Crystal & Space group & Method & Mean atomic volume [Å^3/atom] \\
\hline
Sr2Pt4Si3 & #119 & GGA-PBEsol & 19.1 \\